At the HSE06 level, a sheet of As2Te3 (+1.5% uniaxial strain along a shortest lattice vector, other dimensions held) shows a valence band maximum below the vacuum level of 5.08 eV. According to GGA-PBE, a 2D sheet of GaSe has a valence band maximum below the vacuum level of 5.83 eV. At the r²SCAN level, a 2D sheet of Sb2SeTe2 (-0.8% biaxial strain in its plane) (remark: doubtful) shows a valence band maximum below the vacuum level of 4.93 eV. According to r²SCAN, a 2D sheet of W3S5Se (+1.5% uniaxial strain along a shortest lattice vector) (remark: doubtful) has a valence band maximum below the vacuum level of 5.62 eV. At the HSEsol level, a sheet of CuAlTe2 (+6% uniaxial strain in its plane, at right angles to a shortest lattice vector, other dimensions held) shows a valence band maximum below the vacuum level of 5.10 eV. According to PW91, a sheet of GeBi2Te4 (+1% uniaxial strain along a shortest lattice vector) (remark: doubtful: the k-points may have missed a band edge, or a crossing of bands) has a valence band maximum below the vacuum level of 5.21 eV. According to LDA, a sheet of MoS2 (+1.5% biaxial strain in its plane) has a valence band maximum below the vacuum level of 6.15 eV. At the PW91 level, a 2D sheet of BiInSTe2 (remark: doubtful) shows a valence band maximum below the vacuum level of 5.07 eV. According to PBE+rVV10L, a 2D sheet of Ba3SnO4 (remark: doubtful) has a valence band maximum below the vacuum level of 3.12 eV. According to r²SCAN, a 2D sheet of GeSSe (-2.4% uniaxial strain in its plane, at right angles to a shortest lattice vector) (remark: doubtful) has a valence band maximum below the vacuum level of 5.76 eV. According to PBE+D3, a 2D sheet of GeC (+0.8% uniaxial strain along a shortest lattice vector) has a valence band maximum below the vacuum level of 4.46 eV. At the HSE06@PBE level, a 2D sheet of Zr4S5Se3 (+3.2% biaxial strain in its plane) shows a valence band maximum below the vacuum level of 6.64 eV. According to HSE06@PBE, a sheet of MgP2SnS6 (+0.8% biaxial strain in its plane) has a valence band maximum below the vacuum level of 6.19 eV. According to LDA, a sheet of Bi2Se3 has a valence band maximum below the vacuum level of 6.15 eV. According to GGA-PBE, a 2D sheet of PbTiBr6 (+3.2% uniaxial strain along a shortest lattice vector) has a valence band maximum below the vacuum level of 6.58 eV. At the HSE06@PBE level, a 2D sheet of Bi2InSbSe6 (remark: doubtful) shows a valence band maximum below the vacuum level of 5.78 eV.